First-principles data

| formula | space group | case | method | result |
|---|---|---|---|---|
| As1 S3 Sb3 | R-3m | +1.5% biaxial strain in the (0001) plane | rev-vdW-DF2 | density of states within about 0.4 eV of the Fermi energy 0.127 states/eV per atom; strain energy 3.142 meV atom⁻¹; average in-plane stress (tensile positive) 1.349 GPa |
| Ge1 Pb1 Pt10 | Pmmm | - | r2SCAN+rVV10 | density of states within about 0.4 eV of the Fermi energy 0.763 states/eV per atom |
| In1 Nb2 Sn3 | Fdd2 | - | r2SCAN+rVV10 | density of states within about 0.4 eV of the Fermi energy 0.464 states/eV per atom |
| Os2Ni9As | P4/mmm | - | r2SCAN | density of states within about 0.4 eV of the Fermi energy 1.443 states/eV per atom |
| Ta3W2Co | Cmmm | - | r2SCAN | density of states within about 0.4 eV of the Fermi energy 0.640 states/eV per atom; spin polarisation near the Fermi level 22.12 %; maximum spin magnetic moment on a single atom 1.501 μB |
| Mo1 P2 V1 | P3m1 | - | LDA | density of states within about 0.4 eV of the Fermi energy 0.530 states/eV per atom |
| Hf4SnC3 | P63/mmc | - | LDA (VWN) | density of states within about 0.4 eV of the Fermi energy 0.240 states/eV per atom |
| Pd3 Te8 | R-3 | +0.8% uniaxial strain along [0001] | r2SCAN | density of states within about 0.4 eV of the Fermi energy 0.512 states/eV per atom; strain energy 0.421 meV atom⁻¹; uniaxial stress σ (positive in tension) 0.652 GPa |
| Cu1 Mg4 Pd3 | Cmmm | - | r2SCAN | density of states within about 0.4 eV of the Fermi energy 0.338 states/eV per atom; E − E(I4/mmm ordering) -0.089 meV atom⁻¹ |
| S1 Se7 Ta2 Ti2 | P3m1 | on the lattice of Hf2Ta2SSe7 | rev-vdW-DF2 | density of states within about 0.4 eV of the Fermi energy 0.495 states/eV per atom |
| Nb1 Ni1 Pt1 | Pma2 | - | SOGGA | density of states within about 0.4 eV of the Fermi energy 1.197 states/eV per atom; spin polarisation near the Fermi level -0.18 %; maximum spin magnetic moment on a single atom 0.090 μB |
| Ni7AuAl4 | Pm | - | rMS-RPBEl | density of states within about 0.4 eV of the Fermi energy 0.542 states/eV per atom |